Computed values

- Hf4PtPd in P4/mmm: PBEsol+DMFT largest lasting moment of a d shell in the paramagnet 0.000 μB, largest instantaneous moment of a d shell 0.809 μB, mass enhancement of the quasiparticles 1.004
- AgAlSe2 in P-4m2, -1.5% biaxial strain in the (001) plane: r²SCAN+D3(BJ) calculated smallest direct gap 1.406 eV [experiment: unstrained AgAlSe2 (chalcopyrite, I-42d): band gap = 2.55 eV]
- CrRuFe2 in P4/mmm, +0.8% strain applied along the [110] axis: AM05+SOC (remark: doubtful) density of states within about 0.2 eV of the Fermi level 1.186 states/eV per atom, largest spin moment on one atom 1.272 μB, largest orbital moment on one atom, in size 0.039 μB
- Ge6SiC in P3m1, under biaxial strain of -1.2% in the (0001) plane: DFT-r2SCAN density of states within about 0.2 eV of the Fermi level 0.064 states/eV per atom, energy relative to the unstrained cell 3.878 meV/atom, mean in-plane stress, positive in tension -2.558 GPa